With LAK on r2SCAN geometries, we obtain for an In atom (neighbours O at 2.03, 2.11, 2.12, 2.28 and 2.32 Å; nearest metal Ga at 2.98 Å; 2.58 Å from the defect) at an O vacancy (charge +2; the missing O was bonded to 2 In and 2 Zn; nearest metals In at 2.0 Å, Zn at 2.5 Å, In at 2.6 Å, Zn at 3.1 Å and Zn at 3.3 Å) in low-density a-InGaZnO4 (ρ = 5.53 g/cm³) (remark: such values missed their lab check, which had only other elements; a learned potential made the glass; includes a lasting rearrangement of the glass) a ¹¹⁵In nuclear quadrupole coupling constant (C_Q) of 446 MHz and a η (EFG) of 0.06.